Calculated properties

vdW-DF-C09 gives CrB-type NbB(001) (9.5 Å film) a density of states within about 0.2 eV of the Fermi energy of 0.297 states/eV per atom.